DFT results

compound; case; method; remark; transition level above valence band of amorphous Si3N4 (+2/+1) [eV]; transition level above valence band of amorphous Si3N4 (+1/0) [eV]; transition level above valence band of amorphous Si3N4 (-1/-2) [eV]
Si dangling-bond center (•Si≡N3) with its Si replaced by P near the interface between SiO2 and the underlying Si3N4; 6.8 angstroms inside the Si3N4 (amorphous) from interface 1; HSE; "one site in one model; a metastable level; this method missed its lab check"; 2.08; 1.17; 3.02